Simulation summary

When Sn2Hg2SeTe3 (Cmmm) is calculated with HSE06, the computed bandgap is 0.00 eV.